DFT-PBEsol predicts that Ti2PtNiSi2 (R3m, No. 160) (remark: doubtful) has a relative permittivity ε_r (electronic contribution, averaged over directions) of 20.13 and a mean long-wavelength refractive index of 4.487.